FSY in P6_3/mmc, F-site vacancy (V_{F}), 2d position, fractional coordinates 1/3, 2/3, 0.75, growth conditions that best promote this defect by r²SCAN with HSE06 band edges (remark: The perfect crystal gains by a distortion that a defect or a carrier set off in another calculation, so it is probably unstable at 0 K, and these numbers are for the undistorted form) → formation energy with the Fermi level at midgap -1.74 eV